First-principles data

| Formula | Symmetry | Case | Method | Remark | Result |
|---|---|---|---|---|---|
| ordered Mg₀.₂₅Zn₀.₇₅Se | P4̄3m | gold at an interstitial site, an ordered alloy | DFT-r2SCAN | - | Bader charge of the Au atom in charge state +1 -0.09 e; Bader charge of the Au atom in charge state -1 -0.89 e |
| single In adatom on the bare wurtzite ZnO(101̄0) surface | - | unreacted with the surface | DFT-PBEsol | the same calculation in r2SCAN+rVV10 missed its lab check | adatom binding energy E_b, free-atom reference (positive = bound) 2.46 eV |
| HCl-covered tetragonal SrTiO₃(001), TiO₂-terminated, at 9.9 HCl per nm², starting from the bare surface | - | 1.21 nm² cell | r2SCAN+rVV10 | a rebuilt layer, which a real surface needn't reach; from a provisional projection | mean ICOHP of the intact back bonds to Sr, Ti before the modification (surface O bonded to 1 H of the added atoms) -2.84 eV; mean ICOHP of the intact back bonds to Sr, Ti after the modification (surface O bonded to 1 H of the added atoms) -1.75 eV |
| low-cristobalite SiO₂(101) (single-silanol coverage: 4.9 nm⁻²) | - | band of the O-H stretch of weakly hydrogen-bonded OH bonded to Si (the higher in wavenumber of 2 such; one mode per cell) at the reacting site before the step O-HfBr3* + H → O-HfBr2* + HBr (earlier: HfBr4 binds at O-H and loses Br as HBr), 1.6 nm² cell | DFT-PBEsol | not checked against measurements | IR intensity per cell with the field normal to the surface 180 km/mol |
| Ti2CN | I41/amd | Ir migration by the interstitial mechanism, an ordered alloy | DFT-r2SCAN | not checked against measurements | migration energy along [100] 0.67 eV; migration energy for three-dimensional diffusion 1.10 eV; dissolution energy of Ir at the rate-limiting saddle point (reference: bulk iridium) 10.32 eV |
| amorphous Ga-Zn oxide (Ga:Zn = 1:1) | - | Zn atom (bonded to 4 O at 1.87 to 2.03 Å), defect-free, quenched sample 6 | DFT-r2SCAN | such values missed their lab check; a learned potential made the glass | ⁶⁷Zn C_Q -22.8 MHz; quadrupole asymmetry parameter η 0.55 |
| SiClN(C(CH₃)(NCH(CH₃)₂))(CH(CH₃)₂)* → SiN(C(CH₃)(NCH(CH₃)₂))(CH(CH₃)₂)* + Cl* on Ni/Si-terminated NiSi(010) (axes b < a < c) | - | - | optB88-vdW//rev-vdW-DF2 | not checked against measurements; the surface itself rearranges | reaction energy with each species adsorbed separately -0.35 eV |
| amorphous GaZnO_x (Ga/Zn = 1/2) | - | O atom (bonded to 1 Ga and 3 Zn; 2.63 Å from the defect) at interstitial H (charge -1; as H on metal; nearest metals Zn at 1.6 Å, Zn at 1.7 Å, Zn at 2.3 Å, Zn at 2.5 Å and Ga at 2.9 Å) | HSE06 on r2SCAN geometries | such values missed their lab check; a learned potential made the glass; usually not the lowest form at this charge | ¹⁷O C_Q 2.74 MHz |
| [Pb(C₂O₄)(OH)(H₂O)₂]⁻ dissolved in water | - | square pyramidal, singlet, ligand bound by 2 carboxyl O; ligand, in any protonation state: oxalate | ωB97M-V/SMD//B3LYP-D4 with 12 explicit outer waters | - | total intrinsic atomic orbital (IAO) charge on the outer waters -0.35 e |
| wurtzite aluminium nitride | P6₃mc | oxygen-zinc pair (O_{N}–Zn_{Al}), charge 0, atom: O with 3 Al at 1.87 to 1.88 Å and 1 Zn at 2.25 Å, part of the defect | DFT-r2SCAN | - | ground-state Bader charge of O -1.68 e |
| polar orthorhombic (Pca21) HfO2 with La on 6.25% of the cation sites and compensating vacancies on 1.56% of the O sites | - | (111) film at +1% biaxial strain, one quasi-random Hf30La2O63 cell, uniform polarization reversal with the polar and spacer layers swapping roles | DFT (LDA) | not checked against measurements | ΔE(reversed − initial), same dopant site occupancy 26.4 meV per formula unit; P_sp (half the switching charge along c) 45.8 μC cm⁻² |
| reaction Ni(tmeda)Cl2(g) + SiH4(g) → Ni(s) + tmeda(g) + SiCl2(g) + 2 H2(g) | - | tmeda: tetramethylethylenediamine | ωB97M(2) with measured sublimation enthalpies | the same calculation in ωB97M-V missed its lab check | enthalpy of reaction at 298 K 1.42 eV |
| surface reaction AlCl₃* → AlCl₂* + Cl* over Al-terminated RuAl(100) with a preadsorbed Cl density of 5.6 per nm² | - | 1.07 nm² cell | r2SCAN+rVV10//rev-vdW-DF2 | the same calculation in rev-vdW-DF2 missed its lab check on clean surfaces' barriers; the saddle has no imaginary mode on a rigid slab; the search may have missed a lower arrangement of the layer | activation barrier relative to the adsorbed reactant 0.65 eV |
| oxygen vacancy close to the interface between amorphous SiO₂ and (2̄01) β-Ga₂O₃ | - | 3.0 Å into the β-Ga2O3 from interface 2, at a site bonded to 4 Ga | DFT-HSE06 | one site in one model | net spin magnetic moment in charge state -1 1 μB; d(Ga–Ga), shortest across the vacancy in the -1 charge state 2.56 Å; largest atomic Hirshfeld spin population, on Ga, charge state -1 0.55 μB |
| W interstitial in a-GeSe | - | charge +2, mean over cells' lowest sites | DFT-r2SCAN | this method missed its lab check; a learned potential made the glass; charge or spin leaves the guest in some cells; an electronic state is unsure | first-neighbour distance of the W atom 2.48 Å |
| polar tetragonal (P4mm) PbTiO₃(001) slab between the (001) faces of two short-circuited copper electrodes | - | 16 cation planes thick, ending in TiO2 below and PbO above, fcc Cu strained to fit the film, abrupt single-domain model, polarized toward the top interface, reached by spontaneous reversal from the opposite polarity | r2SCAN+rVV10 | not checked against measurements; the electrode is strained by up to 8.7%; a band edge is near the Fermi level in r2SCAN+rVV10, so carriers may spill into the film | zero-field polarization along the film normal for the mid-film geometry 80.3 μC cm⁻²; displacement field D in the middle of the film 79.0 μC cm⁻² |